Simulation summary

MACE-MPA-0 (machine-learned potential) predicts that a neutral sulfur vacancy (V$_{S}$) (next to 1 Mo and 2 Ta) in MoWTa$_{2}$S$_{8}$ (Pmm2, orthorhombic) (24-atom host supercell, chemical potentials taken from the elemental phases) (remark: doubtful: it includes the strain energy of another functional's geometry) has a formation energy of 2.60 eV.
DFT-PBEsol gives ordered GeTe$_{0.25}$S$_{0.75}$ (R3m, rhombohedral) a formation energy from the elements of -0.19 eV/atom.
DFT-PBE predicts that a zirconium atom occupying a hafnium lattice site (Zr$_{Hf}$) in Hf$_{2}$S (dihafnium sulfide) (P6$_{3}$/mmc, hexagonal) (25% Zr doping, -0.8% biaxial strain in the (0001) plane) has an a of 3.359 Å, a c of 11.92 Å, a mean distance between the dopant and its 3 nearest neighbours of 2.643 Å and a relative change in mean atomic volume of 0.599 %.
rSCAN predicts that a neutral N interstitial in theta-Al2Cu (I4/mcm) (24-atom cell) has a density of electronic states g(E) within roughly 0.4 eV on either side of the Fermi level of 0.294 states/eV per atom.
DFT-PBEsol gives the (001) facet of NiSi (nickel monosilicide) (Pmmn, orthorhombic) (film 9.4 angstroms in thickness) an electron work function of 4.60 eV. In the lab, NiSi (Pnma) shows a work function of 4.84 eV.
DFT-PBEsol predicts that AlBP$_{2}$ (C2/m, monoclinic) has an atomic volume of 15.6 Å³ per atom.
r2SCAN+D3(BJ)-ATM gives a tellurium atom occupying a chlorine lattice site (Te$_{Cl}$) in monoclinic KO$_{3}$Cl (1-in-8 replacement) a ΔE$_{sub}$ of -1.26 eV.
DFT (r2SCAN) predicts that a boron atom occupying a nitrogen lattice site (B$_{N}$) in CaN$_{2}$ (calcium diazenide) (I4/mmm, tetragonal) (1-in-16 replacement) has a ΔE$_{sub}$ of -0.09 eV.
CHGNet 0.3.0 (machine-learned potential) gives a 2D slab of In$_{6}$TeS$_{5}$ (remark: doubtful: the cell and its end members may not have kept one structure) a mixing energy relative to isostructural InTe and InS sheets of 5.818 meV per atom.
DFT-PBEsol gives the (0001) facet of α-titanium (film 4.6 angstroms in thickness) an electron work function of 4.33 eV. As measured, it has a work function of 4.45 eV (hcp, (0001) face).
DFT (r2SCAN) gives the (001) facet of B19 IrMo (film 14.4 angstroms in thickness) an electron work function of 5.00 eV.
DFT-PBEsol gives scheelite zirconium germanate a density ρ of 6.060 g/cm3, an avg. NN distance r$_{NN}$ of 1.840 Å, an a of 4.868 Å and an average distance from Zr to its 8 nearest neighbors of 2.198 Å. When it is measured, a = 4.866, c = 10.55 Å (X-ray diffraction).
hybrid DFT (HSE06) predicts that antifluorite lithium selenide has a calculated E$_{g}$ (direct) of 4.427 eV.
r2SCAN+D3(BJ)-ATM predicts that the (10$\bar{1}$0) facet of 6H-zinc sulfide (film 4.4 angstroms in thickness) has a calculated E$_{g}$ (direct) of 1.095 eV. Experiment gives bulk ZnS (6H, P63mc) a band gap of 3.84 eV.
DFT-PBEsol gives a neutral mercury interstitial (Hg$_{i}$) in HgCs$_{2}$GeCl$_{6}$ (Amm2, orthorhombic) (calculated in a cell of 30 atoms) a largest host-atom relaxation distance of 1.024 Å.
DFT-PBEsol predicts that the (001) facet of W$_{2}$Ta (Fmmm, orthorhombic) (film 6.7 angstroms in thickness) has a surface formation energy of 3.62 J m-2.
revPBE predicts that the (100) facet of TiNbO$_{4}$ (I$\bar{4}$m2, tetragonal) (film 3.9 angstroms in thickness) (remark: doubtful: it includes the strain energy of another functional's geometry) has a surface formation energy of 0.43 J m-2.
PET-OMat-S (machine-learned potential) gives AlGa$_{2}$In$_{2}$P$_{5}$ (R3m, rhombohedral) a lowest ω$_{opt}$(Γ) (< 0 if imaginary) of 43.17 cm^-1.
DFT-PBEsol predicts that a neutral hydrogen interstitial defect (H$_{i}$) in HfZrS$_{2}$Se$_{2}$ (P$\bar{3}$m1, trigonal) (calculated in a cell of 24 atoms) (remark: doubtful: the moment doesn't fit the electron count, so bands are partly filled on this k-mesh) has a calculated highest occupied to lowest unoccupied eigenvalue gap of 0.000 eV.
HSE06@PBE predicts that the (100) surface of HfZrO4 (I-4m2) (6.0 Å film) has a VBM depth below vacuum of 7.69 eV.
DFT-PBEsol gives an antimony atom occupying a tellurium lattice site (Sb$_{Te}$) in PtSeTe (P3m1, trigonal) (25% Sb-doped) (remark: doubtful) a mean distance between the dopant and its 3 nearest neighbours of 2.663 Å.
PBEsol+D3 predicts that a sulfur atom occupying an antimony lattice site (S$_{Sb}$) (next to 4 Al) in Al$_{5}$GaP$_{4}$Sb$_{2}$ (P1, triclinic) (1-in-4 replacement) (remark: doubtful: it includes the strain energy of another functional's geometry) has a ΔE$_{sub}$ of -1.27 eV.
DFT (r2SCAN) gives a neutral titanium antisite on the tantalum site (Ti$_{Ta}$) in TiTaSe$_{4}$ (P$\bar{6}$m2, hexagonal) (calculated in a cell of 24 atoms) a density of electronic states g(E) within roughly 0.4 eV on either side of the Fermi level of 0.475 states/eV per atom.
DFT-PBE predicts that a bismuth atom occupying a zirconium lattice site (Bi$_{Zr}$) in tetragonal zirconia (1-in-8 replacement) has a calculated widest band gap in the vicinity of the Fermi level of 2.892 eV and a calculated highest occupied to lowest unoccupied eigenvalue gap of 0.133 eV. In the lab, undoped ZrO2 (tetragonal, P42/nmc) shows a band gap of 5.8 eV.
DFT (r2SCAN) gives the (001) facet of CdO (cadmium oxide) (P4$_{2}$/mnm, tetragonal) (film 5.4 angstroms in thickness) a surface formation energy of 1.10 J m-2. In the lab, CdO (Fm-3m) shows a mean surface energy of 0.5 J/m² (rough surface enthalpy from heat of dissolution of powder, heat of solution calorimetry).
PET-OMat-S (machine-learned potential) gives a neutral nitrogen vacancy (V$_{N}$) (site 5 of 6) in In$_{5}$GaN$_{6}$ (P3m1, trigonal) (36-atom host supercell, chemical potentials taken from the elemental phases) a formation energy of 1.33 eV.
PBE+D3(BJ) gives CdI2-type hafnium diselenide an atomic volume of 24.2 Å³ per atom.
DFT (r2SCAN) predicts that zinc-blende aluminum phosphide has a low-frequency dielectric constant of 9.5. When it is measured, the static permittivity is 9.8 (zincblende, 298 K).
DFT-PBEsol gives a neutral germanium vacancy (V$_{Ge}$) (site 1 of 2) in Rh$_{4}$SrBaGe$_{4}$ (C2/m, monoclinic) (30-atom host supercell, chemical potentials taken from the elemental phases) a formation energy of 2.95 eV.
DFT (r2SCAN) gives a neutral silicon interstitial (Si$_{i}$) in NiCo$_{4}$Si$_{10}$ (P$\bar{1}$, triclinic) (30-atom host supercell, chemical potentials taken from the elemental phases) (remark: doubtful: it includes the strain energy of another functional's geometry) a formation energy of 2.41 eV.
WC gives the (110) facet of L10 CuNi (film 10.5 angstroms in thickness) a density of electronic states g(E) within roughly 0.2 eV on either side of the Fermi level of 1.665 states/eV per atom.
DFT (r2SCAN) predicts that the (11-20) surface of AgCrS2 (R3m) (7.1 Å film) has a largest local spin magnetic moment μ$_{spin}$ of 3.076 μB.